Within hybrid DFT (HSE06), a neutral Pd vacancy (site 2 of 5) in NbPd14Au (P4/mmm) (32-atom cell) is found to have a density of states within about 0.4 eV of the Fermi level of 0.712 states/eV per atom.